DFT results

Q: What does PBEsol on HSE06 geometries give for V(Hf) in monoclinic hafnia (charge state +1, total spin 1/2, approximate point group C1) (remark: a lower, rearranged state exists; the state is in doubt)?
A: The net spin on all the Hf atoms is -0.01 electrons and the net spin on all the O atoms is 1.01 electrons.